DFT-HSE06 predicts that a H vacancy defect (VH) in KSrCoH₆ [No. 216] has a charge-state transition level (+/0) referenced to the VBM of 2.10 eV and a charge-state transition level (+/0) under the CBM of 2.27 eV.